{"formula": "amorphous In-Ga-Zn oxide (In:Ga:Zn = 1:2:1)", "case": "Ga atom (bonded to 5 O; 3.58 Å from the defect) at an O vacancy holding two H (charge +2; as one H on metal and a hydroxyl; the missing O was bonded to 1 Ga and 3 Zn; nearest metals Zn at 1.8 Å, Zn at 1.9 Å, Zn at 2.1 Å, Ga at 2.4 Å and In at 3.4 Å)", "xc": "r2SCAN", "remark": "not checked against measurements; a learned potential made the glass; without the cell's charged background, about 0.2 eV higher per unit of positive charge; with the core hole its sign may differ", "initial-state chemical shift of the Ga 1s binding energy from its mean in the defect-free film [eV]": -0.15, "defect-induced initial-state shift in the Ga 1s binding energy of the same atom [eV]": 0.14}
{"formula": "amorphous In-Ga-Zn-O (In:Ga:Zn = 5:1:3)", "case": "O atom (bonded to 1 In and 2 Ga; 3.90 Å from the defect) at interstitial H (charge +1; as a hydroxyl; nearest metals Zn at 2.4 Å, In at 2.7 Å, Ga at 2.8 Å, In at 2.8 Å and Zn at 3.0 Å)", "xc": "r2SCAN", "remark": "not checked against measurements; a learned potential made the glass; without the cell's charged background, about 0.2 eV higher per unit of positive charge; with the core hole its sign may differ", "initial-state chemical shift of the O 1s binding energy from its mean in the defect-free film [eV]": 0.47, "defect-induced initial-state shift in the O 1s binding energy of the same atom [eV]": -0.06}
{"formula": "nitrogen substituting for oxygen in amorphous indium gallium zinc oxide (In:Ga:Zn = 2:1:3)", "case": "at an O site originally bonded to In at 2.05 Å, Zn at 2.16 Å, In at 2.28 Å, In at 2.29 Å, Fermi level at the conduction band minimum, against ½N2 and ½O2", "xc": "HSE06", "remark": "a learned potential made the glass; not checked against measurements, and a related check on crystals missed; one site in one model", "E_form, charge state +1 [eV]": 5.15, "E_form, charge state -1 [eV]": 4.16}
{"formula": "amorphous In-Ga-Zn-O (In:Ga:Zn = 5:1:6)", "case": "O atom (bonded to 2 In, 1 Ga and 1 Zn; 3.35 Å from the defect) at an O vacancy (charge 0; the missing O was bonded to 1 In, 1 Ga and 1 Zn; nearest metals Zn at 1.5 Å, Ga at 1.7 Å, In at 2.7 Å, Zn at 3.2 Å and Zn at 3.4 Å)", "xc": "LAK on r²SCAN geometries", "remark": "such values missed their lab check; a learned potential made the glass; it may ionize in a larger cell", "¹⁷O quadrupole coupling constant (C_Q) [MHz]": 2.00}
{"formula": "hydrogen interstitial defect in amorphous In-Ga-Zn oxide of metal composition In:Ga:Zn = 2:1:2", "case": "mean over 4 sites with 2 In around the hydroxyl's O", "xc": "HSE06", "remark": "a learned potential made the glass; not checked against measurements", "lowest single-hop barrier, charge +1, proton hopping to another O [eV]": 1.10}
{"formula": "amorphous WO3 with 4.1 OH per nm² (a model of tungsten's native oxide)", "case": "reaction O-[C3H9Si]* + Ru(EtCp)2 → O-Ru(EtCp)* + [C3H9Si]EtCp (Ru(EtCp)2 = bis(ethylcyclopentadienyl)ruthenium) at a full inhibitor layer of (dimethylamino)trimethylsilane (bound by SiMe3(NMe2) + H* → SiC3H9* + C2H7N; 2.7 per nm²), 1.46 nm² cell, gas at 10 Pa", "xc": "transition-state theory on optB88-vdW//r²SCAN+rVV10", "remark": "not checked against measurements; from a constrained structure, not a true saddle; one patch of a glass that a learned potential made; with estimated vibrations", "log10 of the first-order rate constant for reaction of the adsorbed species, in s⁻¹, at 250 °C": -34.5}
{"formula": "amorphous In-Zn oxide (In:Zn = 1:5)", "case": "Zn atom (bonded to 4 O; 2.39 Å from the defect) at interstitial H (charge -1; as a hydroxyl; nearest metals Zn at 2.3 Å, Zn at 2.4 Å, Zn at 2.4 Å, Zn at 2.5 Å and In at 2.8 Å)", "xc": "HSE06 on r²SCAN geometries", "remark": "such values missed their lab check; a learned potential made the glass; it may ionize in a larger cell; metals trap two of the electrons, and in HSE06 such forms are almost never as stable as charge +1", "⁶⁷Zn NQCC (C_Q) [MHz]": 22.6}
{"formula": "clean TiN (100) facet", "case": "(benzene)(1,3-cyclohexadiene)ruthenium adsorbed on a full inhibitor layer of bis(dimethylamino)dimethylsilane (bound by SiMe2(NMe2)2 → SiC4H12N* + C2H6N*; 1.1 per nm²), cell footprint 1.78 nm², gas pressure set to 10 Pa", "xc": "transition-state theory on optB88-vdW//r²SCAN+rVV10", "remark": "not checked against measurements; its electronic state is in doubt; with estimated vibrations", "base-10 logarithm of the equilibrium fractional coverage of the intact adsorbate at 250 °C, without reactions": -6.3}
{"formula": "selenium–tungsten neutral-atom pair in isolation", "case": "lowest-lying state found, central collision (b = 0), energy in the centre-of-mass frame", "xc": "scalar-relativistic CCSD(T)", "remark": "not checked against measurements", "distance of closest approach at 1000 eV [angstrom]": 0.673}
{"formula": "aqueous-phase H2O2 oxidation of the Ge-H bond in GeF3-H", "case": "3 extra explicit H2O, [etchant] = 1 M, multistep oxidation pathway", "xc": "LC-ωPBE-D3(BJ)/SMD//B3LYP-D4", "remark": "this method missed its lab check", "relative Gibbs energy of the pre-reactive complex (25 °C, separated reactants as zero) [kJ mol⁻¹]": 38.5, "Gibbs energy of the first transition state relative to the separated reactants (2 Ge-O bonds form, 25 °C) [kJ/mol]": 54.4, "relative Gibbs energy of intermediate 1 (adduct, 25 °C, separated reactants = 0) [kJ mol⁻¹]": 15.6, "ΔG(IM2) relative to isolated reactants (adduct, T = 25 °C) [kJ mol⁻¹]": 41.8, "Gibbs energy of the third transition state relative to the separated reactants (H-O forms, Ge-H breaks and O-O breaks, 25 °C) [kJ/mol]": 135.6, "product-complex free energy at 25 °C, referenced to the free reactants [kJ mol⁻¹]": -376.9}
{"formula": "gas-phase reaction SbMe2(NHtBu) → SbMe2 + NHtBu", "xc": "a collision-limit estimate on PBE0-D3(BJ)", "remark": "not checked against measurements", "log10 k∞ (s⁻¹), upper bound, 200 °C": -6.9, "log10 k∞ (s⁻¹), upper bound, 300 °C": -2.3, "log10 k∞ (s⁻¹), upper bound, 400 °C": 1.0}
{"formula": "bare buckled-dimer Si(100)-p(2×2) surface", "case": "band of the N-C stretch of CH2 bonded to C and N (mixed with the rock of CH3 bonded to C; the lower in wavenumber of 2 such; 2 modes per cell) at the reacting site after the step Hf(NEtMe)4 → Hf(NEtMe)3* + NEtMe*, 1.2 nm² supercell", "xc": "rev-vdW-DF2", "remark": "the product may have lower forms", "mean length of the bonds involved in the stretch [angstrom]": 1.484}
{"formula": "4H-SiC", "sg": "P63mc", "case": "O on C's site, 4H polytype, hexagonal (h) C site, neutral, O relaxed off the site, 1e20 defects/cm³, averaged over directions", "xc": "HSE06 (partly with r²SCAN force constants) + T-matrix and Boltzmann transport", "remark": "the same calculation in r2SCAN missed its lab check; from a small supercell, whose images affect the defect strongly", "phonon thermal conductivity at 200 K [W/m·K]": 241, "phonon thermal conductivity at 400 K [W/m·K]": 125, "phonon thermal conductivity at 600 K [W/m·K]": 89.8}
{"formula": "gaseous α-terpinene", "case": "name: 1-isopropyl-4-methyl-1,3-cyclohexadiene", "xc": "binary-encounter-Bethe (BEB) theory on Hartree-Fock orbitals with an ωB97M-V threshold", "remark": "not checked against measurements", "electron energy at the peak of the ionisation cross section [eV]": 74}
{"formula": "bond scission of adsorbed CH3O that gives CH3* and O* on copper (111)", "xc": "rev-vdW-DF2", "C-O separation at the saddle point for the dissociating bond [angstrom]": 2.04, "magnitude of the TS imaginary frequency with the slab atoms held fixed [1/cm]": 460, "net Bader charge on the adsorbate in the activated complex [e]": -0.73, "ZPE(TS) − ZPE(reactant state) [eV]": -0.10}
{"formula": "anatase TiO2(001) with a terminal hydroxyl coverage of 4.7 OH/nm²", "case": "reaction OH* + aniline → NHPh* + H2O (surface group's replacement), surface cell area 1.28 nm²", "xc": "transition-state theory on HSE06-D3(BJ)//r²SCAN+rVV10", "remark": "not checked against measurements; the barrier may be largely the molecule's release from another site; the products lie above the transition state", "log10 of the surface reaction rate constant in s⁻¹, starting from the adsorbed state, at 100 °C": -3.2, "log10 of the surface reaction rate constant in s⁻¹, starting from the adsorbed state, at 200 °C": 0.2, "log10 of the surface reaction rate constant in s⁻¹, starting from the adsorbed state, at 300 °C": 2.4, "log10 of the surface reaction rate constant in s⁻¹, starting from the adsorbed state, at 400 °C": 4.0}